Computed values

crystal	space group	theory	remark	ΔE_mix vs. Cm In5P4Sb and Cm Ga5P4Sb [meV atom⁻¹]
ordered In0.4Ga0.6P0.8Sb0.2	Cm	PBEsol+D3(BJ)	doubtful: it includes the strain energy of another functional's geometry	8.564
ordered In0.2Ga0.8P0.8Sb0.2	Cm	r2SCAN+SOC	doubtful: it includes the strain energy of another functional's geometry	7.410